The (100) surface plane of Ta₂InSe₂S₂ (Imm2) (8.5 Å film) was studied in LDA, where its electronic density of states near the Fermi level (within about 0.2 eV) equals 0.363 states/eV per atom.
Within HSE06, Fe₂PtNi (I4/mmm) is found to have an electronic density of states near the Fermi level (within about 0.4 eV) of 0.421 states/eV per atom, a spin polarization near EF of -58.70 % and a maximum local spin moment of 3.340 Bohr magnetons.
CoNi₂Al₂ (I4/mmm) was studied in PBEsol+DMFT, where its maximum long-time d-shell magnetic moment in the paramagnetic phase equals 0.090 Bohr magnetons, its maximum equal-time d-shell moment equals 1.319 Bohr magnetons and its m*/m_band equals 1.389.
A S dopant on an O site (6-fold site) in antiferrodistortive SrTiO₃ (1 in 24) was studied in r²SCAN, where its substitution energy equals 4.44 eV.
Within HSE06, the (001) surface plane of BaWO₄ (P2₁/m) (7.3 Å film) is found to have a theoretical minimum vertical band gap of 4.084 eV.
The (110) surface plane of CaMgCu (P2₁/c) (8.3 Å film) was studied in MS-PBEl, where its WF equals 2.81 eV.
Within GGA-PBEsol, a K dopant on a Ba site in Ba₂AuAg₃Sn₄ (C222) (1 in 6) is found to have a substitution energy of 1.72 eV.
Within MS-PBEl, a Sc dopant on a Ca site (9-fold site) in Ca₂MgAsSb (Cmc2₁) (1 in 12) (remark: doubtful: it includes the strain energy of another functional's geometry) is found to have a substitution energy of 1.07 eV.
Within r²SCAN, Mg3Cd5Te8 (Pm) is found to have a unit-cell edge length a of 7.989 angstrom, a lattice constant b of 4.618 angstrom and a cell length c of 15.28 angstrom.
Within vdW-DF-cx, the (110) surface plane of LiMoOsAl (F-43m) (8.5 Å film) (remark: doubtful: it includes the strain energy of another functional's geometry) is found to have a γ_surf of 2.65 J/m2.
Within optB88-vdW, a neutral Ba interstitial in NaBaHgBi (F-43m) (32-atom cell, from the pure elements) (remark: doubtful: it includes the strain energy of another functional's geometry) is found to have a defect formation enthalpy ΔHf of 1.09 eV.
Within r²SCAN, the (100) surface of Zr5FePt2 (Pbam) (7.2 Å film) is found to have an electronic density of states near the Fermi level (within about 0.2 eV) of 0.622 states/eV per atom.
Within HSEsol, Mn2Fe3Pt2Ni3 (P4mm) (remark: not the ground state) is found to have an electronic density of states near the Fermi level (within about 0.2 eV) of 0.268 states/eV per atom, a spin polarization near EF of -15.41 % and a maximum local spin moment of 4.286 Bohr magnetons.
AgRh3Ni3Pt2 (Cm) was studied in r²SCAN, where its atomic volume equals 13.7 Å^3/atom.
A neutral Rh antisite on the S site in Rh₃InPbS₂ (R-3m) (28-atom cell) was studied in GGA-PBEsol, where its electronic density of states near the Fermi level (within about 0.4 eV) equals 0.422 states/eV per atom.
The (110) surface plane of TaAu₄ (I4/mmm) (8.2 Å film) was studied in LDA (remark: doubtful: it includes the strain energy of another functional's geometry), where its γ_surf equals 1.81 J/m2.
Within GGA-PBEsol, PtNi₃ (C2/m) is found to have a shortest interatomic contact of 2.477 angstrom.
Pb₆STe₅ (C2/m) was studied in r²SCAN, where its ΔHf equals -0.52 eV atom⁻¹.
MgZn3C4N8 (R-3m) was studied in vdW-DF2, where its electron effective mass m* equals 0.55 mₑ.
Within PBEsol+DMFT, a neutral Ir vacancy defect in IrCo₂Ni (I-4m2) (32-atom cell) is found to have a maximum long-time d-shell magnetic moment in the paramagnetic phase of 0.961 Bohr magnetons and a maximum equal-time d-shell moment of 1.698 Bohr magnetons.
Within r²SCAN, Te substituting for I (site 1 of 2) in RbKSr2I6 (R3) (1 in 18) is found to have a substitution energy of 2.38 eV.
Within rMS-RPBEl, Pt₂Al₃ (P-3m1) is found to have an electronic density of states near the Fermi level (within about 0.2 eV) of 0.173 states/eV per atom.
Within r2SCAN+rVV10, Zr₂Ti₂CrN₅ (I4/mmm) is found to have a theoretical band gap Eg of 0.00 eV.
Within PET-OMat-S (machine-learned potential), Y3Sc3P2As3Sb (Cm) is found to have an atomic volume of 22.9 Å^3/atom.